First-principles data

Q: What does DFT-r2SCAN give for a vacancy of Si next to interstitial F in diamond cubic Si in Fd-3m (charge -1, Cs symmetry, local vibrational mode: the only one, mainly a stretch of Si-F) (remark: the ground state's spin is unsure)?
A: The Δω_harm (²⁸Si→³⁰Si, one Si at 1.62 Å from defect F) is -10.9 cm^-1.

Q: What does DFT-r2SCAN give for an ordered alloy with Sn substituting for 1 of 16 C atoms in C (carbon) in Fd-3m (neutral C15Sn supercell, space group F-43m, uniaxial tension along [111], all other stress components relaxed)?
A: The smallest carbon–carbon separation at maximum stress between atoms that were neighbours at zero strain is 1.53 Å, the longest C–C bond length at peak stress (bonds as defined in the unstrained crystal) is 1.93 Å, the shortest interatomic distance d(C–Sn) at the highest stress for pairs that were neighbours before straining is 1.89 Å and the maximum C–Sn bond length at peak stress (bonds as defined in the unstrained crystal) is 1.90 Å.

Q: What does r2SCAN+rVV10 give for an N atom (bonded to N and O, and to Si of the surface) of intact adsorbed N2O on clean NiSi(010) surface (indexed in Pnma with b as the shortest axis) (areal coverage of 0.89 per square nanometer) (remark: the thin slab distorts; the surface is metastable, as it has a lower form; at best metastable, as a reacted form is lower; a bond of the surface opens)?
A: The N-N bond distance is 1.31 Å, the length of the N–O bond is 1.46 Å, the N(adsorbate)-Si(surface) bond distance is 1.86 Å and the z coordinate relative to the highest non-hydrogen atom of the slab without adsorbate is 1.3 Å.

Task: estimate the DFT-r2SCAN result for the Si_Hf–N_i pair in monoclinic hafnium dioxide in P2_1/c (O site (4 × Hf, 2.14–2.25 Å), q = -1) (remark: such values missed their lab check, which had only other elements).
Answer: initial-state Hf 4f BE shift vs. pristine bulk (one atom, 3.0 Å from defect center) -0.44 eV, initial-state Hf 4f BE shift vs. pristine bulk (one atom, 3.1 Å from defect center) -0.56 eV, initial-state Hf 4f BE shift vs. pristine bulk (one atom at 3.6 Å from the defect center, lower-valued of 2 distinct environments there) -0.55 eV, initial-state Hf 4f core-level binding energy shift relative to the pristine crystal for an atom 3.6 Å from the defect center (higher value of 2 inequivalent site types at that distance) -0.47 eV and initial-state Hf 4f BE shift vs. pristine bulk (one atom, 3.7 Å from defect center) 0.12 eV

Task: estimate the DFT-r2SCAN result for an O atom (bonded to 2 In and 1 Ga; 2.50 Å from the defect) at interstitial H (charge -1; as a hydroxyl; nearest metals Zn at 2.4 Å, Ga at 2.4 Å, Zn at 2.7 Å, In at 3.1 Å and In at 3.3 Å) in amorphous form of InGaZnO4 (remark: not checked against measurements; a learned potential made the glass; metals trap two of the electrons, and in HSE06 such forms are almost never as stable as charge +1; includes a lasting rearrangement of the glass; without the cell's charged background, about 0.2 eV higher per unit of positive charge; with the core hole its sign may differ).
Answer: initial-state O 1s core-level shift (CLS) from the mean O binding energy in the defect-free film -0.23 eV and change in the atom's initial-state O 1s binding energy on introducing the defect 0.13 eV

Q: What does DFT-r2SCAN give for a Ga atom (bonded to 4 O; 2.98 Å from the defect) at interstitial H (charge -1; as H on metal; nearest metals In at 1.8 Å, Ga at 1.8 Å, Zn at 2.8 Å, Ga at 3.0 Å and In at 3.1 Å) in amorphous indium gallium zinc oxide with an atomic ratio of In:Ga:Zn = 2:3:1 (remark: not checked against measurements; a learned potential made the glass; usually not the lowest form at this charge; without the cell's charged background, about 0.2 eV higher per unit of positive charge; with the core hole its sign may differ)?
A: The initial-state Ga 1s core-level shift (CLS) from the mean Ga binding energy in the defect-free film is 0.07 eV and the change in the atom's initial-state Ga 1s binding energy on introducing the defect is -0.23 eV.

Q: What does DFT-r2SCAN give for the Ru-N pair (Ru on Cu's site and interstitial N) in Cu in Fm-3m (108-site supercell, 3.12 Å apart, sharing 3 host neighbours, N beside 6 Cu)?
A: The change in relaxation volume upon pair formation is -0.4 Å^3, the greatest distance moved by a host atom is 0.15 Å, the QTAIM atomic charge q(Ru) is -0.24 e, the shortest Ru-Cu interatomic distance is 2.53 Å, the distance of the ruthenium atom from its nominal lattice position is 0.05 Å and the QTAIM atomic charge q(N) is -1.18 e.

Task: estimate the DD-PBE0 on r2SCAN geometries result for an La atom inserted into amorphous Ta2O5 (+3 charge state, Fermi level at the middle of the gap, averaged over supercells using the most stable site in each) (remark: not checked against measurements; a learned potential made the glass; the glass settled further in some cells).
Answer: incorporation energy relative to an isolated La atom -11.97 eV